| Formula | Space group | System | Theory | Theoretical band gap [eV] | measured |
|---|---|---|---|---|---|
| CoNiCu2 | Pmm2 | - | DFT (r2SCAN) | 0.0 | - |
| zinc-blende CdSe | - | - | PBE0@PBE | 2.1 | band gap = 1.7 eV (zincblende, 300 K) |
| InGaSSe | R3m | freestanding sheet, layer count 3 | r2SCAN+D4 | 1.3 | - |
| MgZnO2(0 0 1) slab | I41/amd | thickness t = 4.3 Å | HSE06@PBE | 2.8 | Mg0.5Zn0.5O (alloy): band gap = 4.5 eV (film, metastable solid solution) |